Simulation summary

crystal  space group  system  theory  remark  mean electron effective mass [m_e]
Tl$_3$GaO$_4$Cl$_4$  Fmm2, No. 42  -  SCAN+rVV10  -  0.27
AlB$_2$PAs$_2$  Imm2, No. 44  -  DFT-LDA  -  0.35
In$_2$SnGeTe$_6$  P31m, No. 157  -  BEEF-vdW  doubtful: the gap is so narrow that the bands may be inverted  0.07
InSbS$_3$  Pmn2$_1$, No. 31  -  rVV10  -  0.46
ScAgS$_2$  P3m1, No. 156  -  HLE17  -  1.26
CsLaTe$_2$  R3m, No. 160  -  r²SCAN  -  0.67
Al$_2$BNP$_2$  Cm, No. 8  -  HSE  -  0.31
CaMg$_3$Sb$_2$N$_6$  P1, No. 1  -  r²SCAN  -  0.25
Li$_9$Bi$_2$Sb  Immm, No. 71  -  GGA-PBEsol  doubtful  0.36
RbKNa$_2$SeS  Imm2, No. 44  -  LMBJ  -  0.40
GaAl$_2$BAs$_4$  R3m, No. 160  -  DFT-LDA  -  0.10
lead polonide (PbPo)  F$\bar{4}$3m, No. 216  -  GGA-PBEsol  doubtful: the gap is so narrow that the bands may be inverted  0.51
Na3LiSn2O6  P1  -  r²SCAN  -  0.41
Al$_4$BNP$_4$  R3m, No. 160  -  HISS  -  0.35
Ba$_2$PdH$_4$  I4/mmm, No. 139  -  GGA-PBEsol  -  0.57
YGaSe$_2$  R$\bar{3}$m, No. 166  -  r²SCAN  -  0.57
SnPbSi$_2$O$_8$  C2/m, No. 12  -  GGA-PBEsol  -  0.23
CdPbSnS$_3$  Pmn2$_1$, No. 31  -  GGA-PBEsol  doubtful  0.28
KCuAl$_2$Se$_4$  I$\bar{4}$, No. 82  -  GGA-PBEsol  -  0.15
triclinic SnAlAgTeS₃  P1, #1  -  DFT-LDA  -  0.20
MgCd2S3  P3m1  +2.4% biaxial strain in the (0001) plane  GLLB-SC  -  0.21
Sn$_2$GeSiO$_8$  C2/m, No. 12  -  r²SCAN  -  0.26
RbKAu$_4$P$_2$  I$\bar{4}$, No. 82  -  rMS-RPBEl  doubtful: it relaxed to a cell whose proportions differ from the given one's by over 8%  0.23
Ga3B2NP4  R3m  -  HSE  -  0.23
half-Heusler ZrRuTe  -  -  WC  -  0.37
Zn6SnO8  Fm-3m  -  optPBE-vdW  -  0.19
Li$_6$YLuBi$_4$  C2/m, No. 12  -  HISS  doubtful  0.35
Ca$_6$HfS$_8$  Fm$\bar{3}$m, No. 225  -  r²SCAN  -  0.57
Ti$_2$Ru$_3$Bi$_2$  R3m, No. 160  -  r²SCAN  -  0.79
Ca$_2$ScTaO$_6$  Fm$\bar{3}$m, No. 225  -  GGA-PBEsol  -  0.53
LiAg3I4  I-42m  -  r²SCAN  -  0.26
CsRbNa$_2$TiTe$_4$  P2, No. 3  -  GGA-PBEsol  doubtful  1.72